First-principles data

Task: estimate the r2SCAN result for MoPt2-type WPt2.
Answer: volume-specific absorption cross-section σ_abs/V of a small sphere in H₂O (400–700 nm) 8.3 μm²/μm³ and volume-specific absorption cross-section σ_abs/V of a small sphere in H₂O (700–1350 nm) 3.2 μm²/μm³

Q: What does GW (G0W0@r2SCAN) give for Sr2Nb2O7 in Cmcm?
A: The calculated band-gap energy is 4.20 eV.
In the lab, Sr2Nb2O7 (phase not stated) shows a band gap of 3.9 eV (indirect, with tail to 3.4 eV, photoelectrolysis quantum efficiency).

Q: What does r2SCAN give for ZrCu3Zn9 in C2/m?
A: The elastic stiffness constant C11 is 184 GPa, the elastic stiffness constant C12 is 80.5 GPa, the elastic stiffness constant C13 is 84.5 GPa, the elastic stiffness constant C22 is 196 GPa, the elastic stiffness constant C23 is 89.9 GPa and the elastic stiffness constant C33 is 189 GPa.

Task: estimate the r2SCAN+rVV10 shifted to the HSE06 gap result for rhombohedral Ra2PCl in R-3m.
Answer: refractive index perpendicular to the c axis at 589 nm 2.68 and refractive index at 589 nm for light polarized along c 2.58